Simulation summary

Crystal	Case	Theory	Remark	⁵⁵Mn isotropic hyperfine coupling constant [MHz]	A<sub>aniso</sub>(⁵⁵Mn) (A∥ = A<sub>iso</sub> + 2A_aniso) [MHz]
Si	defect pair of a manganese interstitial defect and a substitutional gold dopant, charge +1, spin 3/2, about C3v symmetry, nucleus: Mn with 9 Si at 2.51 to 2.77 Å and 1 Au at 2.57 Å, part of the defect and with the most spin	DD-PBE0 on HSE06 geometries	transition-metal guests' couplings missed their lab check; may be spin-contaminated; sensitive to the k-mesh; the orbital term is left out, and may be large	-50.1	-6.57